compound	system	theory	remark	length of the new C-Al bond in the product [Å]
F-terminated α-Al$_{2}$O$_{3}$(0001) (10.2 F/nm²)	ligand transfer F* + Al(CH3)3 → CH3* + AlF(CH3)2, which hands CH3 to a top Al atom (originally bonded to 2 O and 2 F; already with 2 CH3 in place of as many F), 1.37 nm² surface cell	r2SCAN+rVV10	other bonds change too; the product has a lower form; the starting surface has a lower form	1.95